Relaxed structures from a DFT study of P on Se's site in MgZn3Se4 (P-43m)

They can include metastable forms and reference structures, such as a clean host or a free molecule. Learned potentials proposed many of the starting structures, and made any amorphous part.

A periodic cell (Mg6PSe23Zn18, charge +2, net moment 1 μB), relaxed in DD-RSH-CAM:
48
Lattice="-5.7376 -5.7376 5.7376 -5.7376 5.7376 5.7376 -5.7376 0 -11.4751" pbc="T T T"
Se -6.55 -0.824 -9.599
Zn -8.642 0.24 -8.495
Se -7.269 1.495 -6.947
Zn -8.319 -2.551 -6.106
Mg -11.441 -0.014 -5.713
Mg -5.764 -0.017 -5.578
Zn -8.637 2.962 -5.571
Se -7.301 -1.516 -4.224
Se -10.047 1.471 -4.248
P -10.702 -4.956 -3.675
Zn -2.874 -0.002 -2.942
Zn -11.666 -2.91 -2.785
Zn -8.684 0 -2.818
Zn -5.754 2.868 -2.828
Zn -11.264 2.838 -2.683
Se -7.276 -4.292 -1.48
Se -15.645 -1.478 -1.515
Se -10.102 -1.511 -1.5
Se -4.32 -1.451 -1.549
Se -12.927 1.436 -1.525
Se -7.199 1.414 -1.465
Se -9.974 4.202 -1.163
Zn -8.667 -2.877 -0.037
Mg -11.49 -0.026 0.01
Mg -5.734 -0.022 -0.019
Zn -8.504 2.739 0.132
Se -7.23 -1.461 1.375
Se -4.261 1.458 1.404
Se -10.032 -4.242 1.49
Se -12.936 -1.407 1.539
Se -10.021 1.386 1.492
Se -7.154 4.263 1.497
Zn -5.77 -2.835 2.73
Zn -11.524 2.782 2.826
Zn -5.68 2.868 2.835
Zn -8.601 -0.08 2.854
Zn -14.403 -0.156 3.01
Se -7.244 -4.185 4.168
Se -4.303 -1.423 4.163
Se -7.113 1.4 4.222
Se -10.042 -1.44 4.293
Zn -8.902 2.531 5.311
Zn -8.632 -2.833 5.705
Mg -11.542 -0.005 5.714
Se -7.171 -1.497 7.146
Se -10.007 1.46 7.154
Zn -8.564 -0.02 8.487
Mg -11.478 0.034 11.067

A periodic cell (Mg6PSe23Zn18, charge +1), relaxed in DD-RSH-CAM:
48
Lattice="-5.7376 -5.7376 5.7376 -5.7376 5.7376 5.7376 -5.7376 0 -11.4751" pbc="T T T"
Se -6.53 -0.79 -9.685
Zn -8.537 0.188 -8.517
Se -7.3 1.518 -6.92
Zn -8.408 -2.639 -6.05
Mg -11.435 -0.026 -5.695
Mg -5.792 -0.02 -5.611
Zn -8.668 2.977 -5.556
Se -12.86 -1.539 -4.298
Se -7.328 -1.525 -4.227
Se -10.081 1.491 -4.215
P -10.592 -4.852 -3.924
Zn -2.878 -0.013 -2.954
Zn -11.571 -3.037 -2.766
Zn -8.709 0.002 -2.813
Zn -5.776 2.884 -2.839
Zn -11.336 2.943 -2.713
Se -15.657 -1.498 -1.548
Se -10.115 -1.499 -1.47
Se -4.324 -1.462 -1.55
Se -12.933 1.44 -1.526
Se -7.201 1.408 -1.461
Se -7.274 -4.303 -1.447
Se -9.977 4.195 -1.151
Zn -8.677 -2.875 -0.026
Mg -11.531 -0.035 0.029
Mg -5.721 -0.017 -0.017
Zn -8.535 2.72 0.127
Se -7.23 -1.45 1.379
Se -4.231 1.428 1.414
Se -10.055 -4.254 1.488
Se -10.043 1.372 1.513
Se -7.159 4.234 1.491
Se -12.984 -1.381 1.585
Zn -5.771 -2.828 2.743
Zn -11.556 2.778 2.843
Zn -5.667 2.843 2.825
Zn -8.612 -0.087 2.873
Zn -14.522 -0.069 3.011
Se -7.254 -4.204 4.137
Se -4.295 -1.416 4.164
Se -7.114 1.39 4.229
Se -10.038 -1.463 4.314
Zn -8.874 2.553 5.338
Zn -8.591 -2.855 5.722
Mg -11.533 -0.014 5.732
Se -9.992 1.459 7.165
Zn -8.537 -0.06 8.487
Mg -11.296 0.203 11.056

A periodic cell (Mg6PSe23Zn18, charge -1), relaxed in DD-RSH-CAM:
48
Lattice="-5.7376 -5.7376 5.7376 -5.7376 5.7376 5.7376 -5.7376 0 -11.4751" pbc="T T T"
Zn -8.593 -0.003 -8.594
Se -10.007 -1.453 -7.196
Se -7.203 1.482 -7.201
Mg -5.755 -0.002 -5.762
Mg -11.438 -5.694 -5.694
Zn -8.606 2.874 -5.734
Zn -8.711 -2.958 -5.634
P -10.041 -4.289 -4.291
Se -12.941 -1.455 -4.263
Se -7.204 -1.448 -4.288
Se -10.026 1.461 -4.275
Zn -11.387 -2.959 -2.962
Zn -5.772 -2.858 -2.867
Zn -8.619 -0.02 -2.866
Zn -2.876 0.004 -2.878
Zn -11.486 2.876 -2.857
Zn -5.751 2.869 -2.882
Zn -14.338 0 -2.849
Se -7.203 -4.286 -1.456
Se -10.042 -1.451 -1.454
Se -4.283 -1.461 -1.462
Se -12.949 1.481 -1.453
Se -7.202 1.456 -1.459
Se -10.009 4.28 -1.46
Zn -8.615 -2.86 -0.027
Mg -11.509 0 -0.003
Mg -5.743 -0.001 0.001
Zn -8.628 2.866 -0.01
Se -10.023 -4.277 1.446
Se -12.949 -1.456 1.477
Se -7.204 -1.46 1.462
Se -10.036 1.462 1.464
Se -4.276 1.455 1.455
Se -7.205 4.268 1.458
Zn -14.45 0.098 2.773
Zn -5.736 -2.857 2.888
Zn -8.622 -0.001 2.864
Zn -5.736 2.862 2.87
Se -7.209 -4.285 4.267
Se -10.021 -1.466 4.279
Se -7.205 1.453 4.277
Se -4.297 4.272 4.276
Zn -8.588 -2.864 5.744
Mg -11.486 0.001 5.735
Mg -5.741 -0.016 5.742
Zn -8.614 2.863 5.745
Se -10.028 1.454 7.203
Se -7.207 4.271 7.184

A periodic cell (Mg6PSe23Zn18, net moment 1 μB), relaxed in DD-RSH-CAM:
48
Lattice="-5.7376 -5.7376 5.7376 -5.7376 5.7376 5.7376 -5.7376 0 -11.4751" pbc="T T T"
Se -7.173 -1.423 -10.009
Se -7.226 1.455 -7.174
Zn -8.672 -2.949 -5.773
Mg -5.767 -0.027 -5.732
Zn -8.609 2.874 -5.716
Se -7.242 -1.505 -4.291
Se -10.026 1.453 -4.278
P -9.917 -4.186 -4.17
Zn -11.513 -2.945 -2.922
Zn -5.751 -2.874 -2.872
Zn -8.618 -0.021 -2.874
Zn -2.877 0.001 -2.871
Zn -11.459 2.876 -2.864
Zn -5.747 2.856 -2.872
Se -7.21 -4.285 -1.466
Se -10.044 -1.496 -1.494
Se -4.289 -1.455 -1.459
Se -7.211 1.445 -1.464
Se -12.922 1.454 -1.484
Se -15.751 -1.422 -1.429
Se -10.013 4.274 -1.442
Zn -8.623 -2.875 -0.017
Mg -11.485 -0.02 -0.016
Mg -5.746 0.006 0.005
Zn -8.607 2.859 0.004
Se -7.221 -1.457 1.445
Se -10.03 -4.289 1.452
Se -12.929 -1.465 1.466
Se -10.03 1.45 1.451
Se -4.289 1.47 1.469
Se -7.196 4.284 1.462
Zn -5.746 -2.853 2.845
Zn -14.386 0.007 2.835
Zn -8.618 0.005 2.867
Zn -2.881 0.006 2.881
Zn -5.741 2.888 2.886
Se -7.2 -4.254 4.278
Se -10.032 -1.458 4.269
Se -4.294 -1.459 4.262
Se -7.199 1.467 4.28
Mg -5.742 -5.688 5.738
Zn -8.63 -2.855 5.738
Mg -11.481 0.006 5.733
Mg -5.747 -0.009 5.737
Zn -8.596 2.889 5.735
Se -7.218 -1.46 7.192
Se -10.017 1.472 7.188
Zn -8.602 0.008 8.596
